Calculated properties

compound  space group  theory  D(E) averaged from about 0.4 eV below to about 0.4 eV above EF [states/eV per atom]
PtRhNiAl₃  I4/mmm  LDA  0.389